Simulation summary

At the HSEsol level, Cs2CuGaCl6 [Fm-3m, #225] shows a calculated E_gap of 1.32 eV. According to HSE06 hybrid DFT, Cs3Ag3Bi2 [R-3m, #166] has a calculated E_gap of 1.66 eV. Measurements on MgSiO3 (enstatite, Pbca) find a band gap of 8.8 eV (300 K, normal-incidence specular reflectance). At the HSE06 hybrid DFT level, post-perovskite magnesium metasilicate shows a calculated E_gap of 7.03 eV. As measured, Zn2TiO4 (cubic inverse spinel, Fd-3m) has an optical gap of 3.44 eV (direct Tauc plot, phase assigned within multiphase powder, diffuse reflectance Tauc plot). According to HSE06 hybrid DFT, ordered inverse spinel zinc orthotitanate has a calculated E_gap of 4.16 eV. According to r2SCAN+rVV10, CoGaNbS4 [P-4m2, #115] has a calculated E_gap of 0.00 eV. At the r2SCAN+D4 level, HfPtGe [Pnma] shows a calculated E_gap of 0.00 eV. At the HSE06 hybrid DFT level, Al5B3C6 [Cm] shows a calculated E_gap of 2.16 eV. According to r2SCANh, Ti2MnNi4Sb4 [I-42m, #121] has a calculated E_gap of 0.00 eV.